crystal & space group & system & theory & cross-section at the first peak of the S K edge by the Bethe-Salpeter equation [Mb] \\
\hline
(SF3)(BF4) & I-42m & element: S & the Bethe-Salpeter equation for an X-ray absorption spectrum (on r2SCAN's bands) & 1.46 \\